First-principles data

## ZrNiGe(001) surface (P4/nmm, No. 129), 12.8 Å film
HSEsol results
mean density of states in a window of roughly ±0.2 eV centred on E_F: 0.215 states/eV per atom

## Hf₃Ir₃GaGe₂(101̄0) surface (P6̄2m, No. 189), 16.9 Å film
DFT (r2SCAN) results
mean density of states in a window of roughly ±0.2 eV centred on E_F: 0.435 states/eV per atom

## MnFe₄ (Fmmm, No. 69)
DFT (PBEsol) results
mean density of states in a window of roughly ±0.2 eV centred on E_F: 1.043 states/eV per atom
spin polarisation of the electronic states near the Fermi level: 43.61 %
maximum site-projected spin moment: 2.208 μB

## Rh₂PdSi₂(101) surface (P4/mbm, No. 127), 10.3 Å film
r2SCAN+D3(BJ)-ATM results
mean density of states in a window of roughly ±0.2 eV centred on E_F: 0.428 states/eV per atom

## Ni3Sn-type La₃Al(0001) surface (P6₃/mmc, No. 194), 5.4 Å film
WC results
mean density of states in a window of roughly ±0.2 eV centred on E_F: 1.330 states/eV per atom

## V₂Fe(101̄0) surface (P3̄m1, No. 164), 14.0 Å film
r2SCAN+rVV10 results
mean density of states in a window of roughly ±0.2 eV centred on E_F: 0.725 states/eV per atom

## Ru2Co3, (001) film, about 13 Å thick ({110} on the underlying cubic axes), with Pd for the outermost Ru
DFT (PBEsol) results
mean density of states in a window of roughly ±0.2 eV centred on E_F: 1.218 states/eV per atom
spin polarisation of the electronic states near the Fermi level: -48.46 %
maximum site-projected spin moment: 1.903 μB

## V₇Mo₂ (C2/m, No. 12)
DFT (PBEsol) results
mean density of states in a window of roughly ±0.2 eV centred on E_F: 1.337 states/eV per atom

## Ti₆GaC (R3̄, No. 148)
hybrid DFT (HSE06) results
mean density of states in a window of roughly ±0.2 eV centred on E_F: 0.539 states/eV per atom

## CrPdAs(001) surface (Pnma, No. 62), 15.1 Å film
DFT (PBEsol) results
mean density of states in a window of roughly ±0.2 eV centred on E_F: 0.407 states/eV per atom
spin polarisation of the electronic states near the Fermi level: 62.03 %

## Y₃Cu₂Zn₄(001) surface (C2/m, No. 12), 7.6 Å film
HSE12s results
mean density of states in a window of roughly ±0.2 eV centred on E_F: 0.840 states/eV per atom

## TiZnGa(112̄0) surface (P6̄m2, No. 187), 4.2 Å film
DFT (PBEsol) results
mean density of states in a window of roughly ±0.2 eV centred on E_F: 1.249 states/eV per atom

## Ti₂NSb (P6₃/mmc, No. 194)
DFT (r2SCAN) results
mean density of states in a window of roughly ±0.2 eV centred on E_F: 0.481 states/eV per atom

## Sr₂P(101̄1) surface (R3̄m, No. 166), 11.2 Å film
hybrid DFT (HSE06) results
mean density of states in a window of roughly ±0.2 eV centred on E_F: 0.363 states/eV per atom

## Y₂SnC(112̄0) surface (R3̄m, No. 166), 7.2 Å film
r2SCAN+D3(BJ) results
remark: doubtful
mean density of states in a window of roughly ±0.2 eV centred on E_F: 0.307 states/eV per atom

## Zr₃AlN(110) surface (Cmcm, No. 63), 12.8 Å film
WC results
mean density of states in a window of roughly ±0.2 eV centred on E_F: 0.777 states/eV per atom

## SrCa₂Au(010) surface (Pnma, No. 62), 14.9 Å film
TM results
mean density of states in a window of roughly ±0.2 eV centred on E_F: 0.929 states/eV per atom

## Ti4C (R-3m), (10-11) surface, 5.1 Å film
vdW-DF-cx results
mean density of states in a window of roughly ±0.2 eV centred on E_F: 1.267 states/eV per atom

## CoPdGe₂Si₂(112̄0) surface (R3m, No. 160), 4.0 Å film
SG4 results
mean density of states in a window of roughly ±0.2 eV centred on E_F: 0.506 states/eV per atom

## FeCo3 (I4/mmm), (100) surface, 3.5 Å film
DFT (PBEsol) results
mean density of states in a window of roughly ±0.2 eV centred on E_F: 1.245 states/eV per atom
spin polarisation of the electronic states near the Fermi level: -65.83 %
maximum site-projected spin moment: 2.854 μB

## TiIn(001) surface (Pmma, No. 51), 10.2 Å film
hybrid DFT (HSE06) results
mean density of states in a window of roughly ±0.2 eV centred on E_F: 0.872 states/eV per atom

## TiSiGe(001) surface (P2/c, No. 13), 4.2 Å film
DFT (r2SCAN) results
mean density of states in a window of roughly ±0.2 eV centred on E_F: 0.461 states/eV per atom

## Ti₄Ta₄W₃(110) surface (C2/m, No. 12), 8.9 Å film
hybrid DFT (HSE06) results
mean density of states in a window of roughly ±0.2 eV centred on E_F: 0.844 states/eV per atom

## Ir₃Ni (P6̄m2, No. 187)
r2SCAN+SOC results
mean density of states in a window of roughly ±0.2 eV centred on E_F: 1.306 states/eV per atom
Fermi velocity averaged over the Fermi surface: 3.331 10⁵ m/s

## TiPd₂Zn₃(110) surface (P4mm, No. 99), 6.7 Å film
DFT (PBEsol) results
mean density of states in a window of roughly ±0.2 eV centred on E_F: 0.628 states/eV per atom
maximum site-projected spin moment: 0.000 μB

## CoNi₄Cu₃ (P3m1, No. 156)
SOGGA results
mean density of states in a window of roughly ±0.2 eV centred on E_F: 1.208 states/eV per atom
spin polarisation of the electronic states near the Fermi level: -68.89 %
maximum site-projected spin moment: 1.632 μB

## LaY₂Ni₄Zn₂(010) surface (C2/m, No. 12), 6.2 Å film
vdW-DF3-opt1 results
mean density of states in a window of roughly ±0.2 eV centred on E_F: 0.730 states/eV per atom

## URh₂Ge₂(100) surface (P4/nmm, No. 129), 8.3 Å film
DFT (r2SCAN) results
remark: not the ground state
mean density of states in a window of roughly ±0.2 eV centred on E_F: 0.732 states/eV per atom
spin polarisation of the electronic states near the Fermi level: 33.66 %
maximum site-projected spin moment: 2.271 μB

## PdNiIn3 (P-3m1)
HSE12s results
mean density of states in a window of roughly ±0.2 eV centred on E_F: 0.259 states/eV per atom

## ThFe₂Si₂ (I4/mmm, No. 139)
DFT (r2SCAN) results
mean density of states in a window of roughly ±0.2 eV centred on E_F: 0.602 states/eV per atom

## LaCo2Ga5 (Immm), (100) surface, 9.9 Å film
DFT (r2SCAN) results
mean density of states in a window of roughly ±0.2 eV centred on E_F: 0.612 states/eV per atom

## Pt3Ag2 (R-3m), (10-11) surface, 9.6 Å film
vdW-DF-C09 results
mean density of states in a window of roughly ±0.2 eV centred on E_F: 0.988 states/eV per atom